Computed values

According to LDA on r²SCAN+rVV10 geometries, a substrate-free ZrO2 film with a thickness of 8 cation layers, cut parallel to the (011) plane of the polar Pca21 crystal (top and bottom surfaces each with 1 NH replacing oxygen per 38 Å² cell, polar direction c) (remark: not checked against measurements; it may have no barrier to the lower form; sensitive to the arrangement of H; only metastable) has a vacuum-level shift on going from the negatively to the positively polarised face of -1.00 eV.

At the PBEsol on r²SCAN+rVV10 geometries level, a substrate-free Hf0.5Zr0.5O2 film with a thickness of 5 cation layers, cut parallel to the (111) plane of the polar Pca21 crystal (P_s along c, interleaved Hf and Zr atomic layers, H⁺(ads) on the negative surface and OH⁻(ads) on the positive, 2 each per 45 Å² cell) (remark: not checked against measurements; sensitive to the arrangement of H) shows a vacuum-level shift on going from the negatively to the positively polarised face of 0.04 eV.